orthorhombic Mo₂N₄TaW (space group Amm2, no. 38) was studied in HSE06, where its density of electronic states g(E) within roughly 0.4 eV on either side of the Fermi level equals 0.311 states/eV per atom, its polycrystalline shear modulus in the Voigt-Reuss-Hill approximation equals 203.9 GPa, its Young's modulus E in the Hill approximation equals 520.5 GPa, its highest Gamma-point phonon wavenumber of the calculated cell equals 643.3 cm^-1, its mixing enthalpy with respect to P6̄m2 Mo₃WN₄ and P6̄m2 Ta₃WN₄ equals -11.00 meV/atom and its Poisson's ratio ν_H in the Hill approximation equals 0.277.